Simulation summary

AlRh [Pm-3m], unsupported 2.32-nm-thick nanosheet with (110) faces, made, 11-layer slab at 300 K, current in the [1-10] direction
functional: PBEsol on rescaled r2SCAN geometries
remark: not checked against measurements
Sharvin conductance per unit width: 10.6 G₀/nm
conductance per unit cross-section in the ballistic limit: 0.355 ×10¹⁵ S/m²
per-area ballistic conductance ratio (G/A)/(G/A)_bulk: 0.840
σ/σ_bulk in the constant relaxation time approximation with τ = τ_bulk: 0.730

W [Im-3m], free-standing 0.67 nm thick (110) film, 3 atomic layers, with 7 N atoms/nm² adsorbed in an ordered layer on the top face, 300 K, current along [1-1-1]
functional: PBEsol on rescaled r2SCAN geometries
remark: not checked against measurements
Sharvin conductance per width GSh/W at a Fermi-level offset of -0.2 eV: 8.31 G₀/nm
Sharvin conductance per width GSh/W at a Fermi-level offset of -0.1 eV: 8.56 G₀/nm
Sharvin conductance per width GSh/W at a Fermi-level offset of +0.1 eV: 7.20 G₀/nm
Sharvin conductance per width GSh/W at a Fermi-level offset of +0.2 eV: 7.10 G₀/nm

CoSi2 [Fm-3m], free-standing 1.24 nm thick (100) film, 9 atomic layers, both faces Si-terminated, with 7.1 Cl atoms/nm² adsorbed in an ordered layer on the top face, 300 K, current along [001]
functional: PBEsol on rescaled r2SCAN geometries
remark: not checked against measurements
Sharvin conductance per unit width: 12.5 G₀/nm
conductance per unit cross-section in the ballistic limit: 0.779 ×10¹⁵ S/m²
per-area ballistic conductance ratio (G/A)/(G/A)_bulk: 0.966
σ/σ_bulk in the constant relaxation time approximation with τ = τ_bulk: 0.741
ballistic conductance normalised by that of the bare film for the same transport direction: 0.839

Co [P6_3/mmc], unsupported 1.39-nm-thick nanosheet with (0001) faces, made, 7-layer slab at 300 K, current in the [1-100] direction
functional: GGA-PBEsol
remark: not checked against measurements
Sharvin conductance per width GSh/W at a Fermi-level offset of -0.2 eV: 20.6 G₀/nm
Sharvin conductance per width GSh/W at a Fermi-level offset of -0.1 eV: 20.8 G₀/nm
Sharvin conductance per width GSh/W at a Fermi-level offset of +0.1 eV: 20.0 G₀/nm
Sharvin conductance per width GSh/W at a Fermi-level offset of +0.2 eV: 21.6 G₀/nm

Ir [Fm-3m], unsupported 0.41-nm-thick nanosheet with (110) faces, made, 3-layer slab at 300 K, current in the [1-10] direction
functional: PBEsol + non-self-consistent spin-orbit coupling on rescaled r2SCAN geometries
remark: not checked against measurements
Sharvin conductance per unit width: 7.33 G₀/nm
conductance per unit cross-section in the ballistic limit: 1.40 ×10¹⁵ S/m²
per-area ballistic conductance ratio (G/A)/(G/A)_bulk: 0.720
σ/σ_bulk in the constant relaxation time approximation with τ = τ_bulk: 0.476

MoP [P-6m2], unsupported 0.8-nm-thick nanosheet with (0001) faces, made, conduction along [1-100] at 300 K, ordered array of 5.5 oxygen adatoms per nm² on the upper face of 5 atomic layers ending in molybdenum on both sides
functional: r2SCAN meta-GGA
remark: not checked against measurements
Sharvin conductance per unit width: 6.42 G₀/nm
conductance per unit cross-section in the ballistic limit: 0.626 ×10¹⁵ S/m²
per-area ballistic conductance ratio (G/A)/(G/A)_bulk: 1.06
σ/σ_bulk in the constant relaxation time approximation with τ = τ_bulk: 0.450

Si2Ti [Fddd], unsupported 0.64-nm-thick nanosheet with (001) faces, made, short axis a, long axis c, 3 layers of atoms, ordered O adsorption on the top surface only, areal density 5.1 at./nm², temperature 300 K, transport direction [100]
functional: r2SCAN meta-GGA
remark: not checked against measurements
Sharvin conductance per width GSh/W at a Fermi-level offset of -0.2 eV: 2.82 G₀/nm
Sharvin conductance per width GSh/W at a Fermi-level offset of -0.1 eV: 2.56 G₀/nm
Sharvin conductance per width GSh/W at a Fermi-level offset of +0.1 eV: 2.88 G₀/nm
Sharvin conductance per width GSh/W at a Fermi-level offset of +0.2 eV: 3.63 G₀/nm

NiSi [Pnma], unsupported 1.84-nm-thick nanosheet with (010) faces, made, 11-atomic-layer slab, ordered F adsorption on the top side at a coverage of 3.5 × 10¹⁴ atoms/cm², conduction along [001] at 300 K
functional: RPBE on rescaled r2SCAN geometries
remark: not checked against measurements
Sharvin conductance per width GSh/W at a Fermi-level offset of -0.2 eV: 8.94 G₀/nm
Sharvin conductance per width GSh/W at a Fermi-level offset of -0.1 eV: 8.44 G₀/nm
Sharvin conductance per width GSh/W at a Fermi-level offset of +0.1 eV: 7.94 G₀/nm
Sharvin conductance per width GSh/W at a Fermi-level offset of +0.2 eV: 7.76 G₀/nm

Ru [P6_3/mmc], unsupported 1.07-nm-thick nanosheet with (0001) faces, made, 5-atomic-layer slab, ordered H adsorption on the top side at a coverage of 7.9 × 10¹⁴ atoms/cm², conduction along [11-20] at 300 K
functional: PBEsol on rescaled r2SCAN geometries
remark: not checked against measurements
Sharvin conductance per unit width: 21.9 G₀/nm
conductance per unit cross-section in the ballistic limit: 1.60 ×10¹⁵ S/m²
per-area ballistic conductance ratio (G/A)/(G/A)_bulk: 1.09
σ/σ_bulk in the constant relaxation time approximation with τ = τ_bulk: 0.799
ballistic conductance normalised by that of the bare film for the same transport direction: 0.885

NTa [P-6m2], unsupported 0.51-nm-thick nanosheet with (10-10) faces, made, thickness: 4 atomic layers, surfaces: nonequivalent, top termination: Ta, temperature: 300 K, current direction: [0001]
functional: PBEsol on rescaled r2SCAN geometries
remark: not checked against measurements; a lower magnetic state may have been missed
Sharvin conductance per unit width: 4.62 G₀/nm
conductance per unit cross-section in the ballistic limit: 0.707 ×10¹⁵ S/m²
per-area ballistic conductance ratio (G/A)/(G/A)_bulk: 22.1
σ/σ_bulk in the constant relaxation time approximation with τ = τ_bulk: 27.5

Au [Fm-3m], free-standing 1.24 nm thick (100) film, 6 atomic layers, 300 K, current along [001]
functional: PBEsol + non-self-consistent spin-orbit coupling on rescaled r2SCAN geometries
remark: not checked against measurements
Sharvin conductance per unit width: 12.3 G₀/nm
conductance per unit cross-section in the ballistic limit: 0.775 ×10¹⁵ S/m²
per-area ballistic conductance ratio (G/A)/(G/A)_bulk: 0.877
σ/σ_bulk in the constant relaxation time approximation with τ = τ_bulk: 0.834

NTi [Fm-3m], unsupported 1.1-nm-thick nanosheet with (111) faces, made, 9-atomic-layer slab, Ti termination on both surfaces, 300 K, current ∥ [1-21]
functional: RPBE on rescaled r2SCAN geometries
remark: not checked against measurements
Sharvin conductance per unit width: 9.47 G₀/nm
conductance per unit cross-section in the ballistic limit: 0.660 ×10¹⁵ S/m²
per-area ballistic conductance ratio (G/A)/(G/A)_bulk: 0.526
σ/σ_bulk in the constant relaxation time approximation with τ = τ_bulk: 0.201
majority-spin ballistic conductance fraction G_maj/(G_maj + G_min): 47 %

AsTa [I4_1md], unsupported 1.12-nm-thick nanosheet with (112) faces, made, thickness: 10 atomic layers, surfaces: nonequivalent, top termination: Ta, temperature: 300 K, current direction: [11-1]
functional: r2SCAN meta-GGA
remark: not checked against measurements; magnetic here, unlike the bulk, perhaps spuriously; functionals differ widely on its moments; very sensitive to the Fermi level
Sharvin conductance per unit width: 0.990 G₀/nm
conductance per unit cross-section in the ballistic limit: 0.0682 ×10¹⁵ S/m²
per-area ballistic conductance ratio (G/A)/(G/A)_bulk: 2.78
σ/σ_bulk in the constant relaxation time approximation with τ = τ_bulk: 1.15
majority-spin ballistic conductance fraction G_maj/(G_maj + G_min): 41 %

AlNi [Pm-3m], unsupported 0.72-nm-thick nanosheet with (100) faces, made, conduction along [011] at 300 K, ordered array of 6.1 fluorine adatoms per nm² on the upper face of 5 atomic layers ending in aluminum on both sides
functional: r2SCAN meta-GGA
remark: not checked against measurements
Sharvin conductance per unit width: 7.49 G₀/nm
conductance per unit cross-section in the ballistic limit: 0.811 ×10¹⁵ S/m²
per-area ballistic conductance ratio (G/A)/(G/A)_bulk: 0.789
σ/σ_bulk in the constant relaxation time approximation with τ = τ_bulk: 0.857

Pt [Fm-3m], unsupported 3.05-nm-thick nanosheet with (110) faces, made, 22-layer slab at 300 K, current in the [1-10] direction
functional: r2SCAN on rescaled PBEsol geometries
remark: not checked against measurements
Sharvin conductance per width GSh/W at a Fermi-level offset of -0.2 eV: 70.8 G₀/nm
Sharvin conductance per width GSh/W at a Fermi-level offset of -0.1 eV: 75.2 G₀/nm
Sharvin conductance per width GSh/W at a Fermi-level offset of +0.1 eV: 63.6 G₀/nm
Sharvin conductance per width GSh/W at a Fermi-level offset of +0.2 eV: 53.8 G₀/nm

RuAl [Pm-3m], free-standing 2.95 nm thick (110) film, 14 atomic layers, with 7.9 O atoms/nm² adsorbed in an ordered layer on the top face, 300 K, current along [001]
functional: RPBE on rescaled r2SCAN geometries
remark: not checked against measurements; functionals differ widely on its moments
Sharvin conductance per unit width: 43.9 G₀/nm
conductance per unit cross-section in the ballistic limit: 1.14 ×10¹⁵ S/m²
per-area ballistic conductance ratio (G/A)/(G/A)_bulk: 0.917
σ/σ_bulk in the constant relaxation time approximation with τ = τ_bulk: 0.727
ballistic conductance normalised by that of the bare film for the same transport direction: 0.972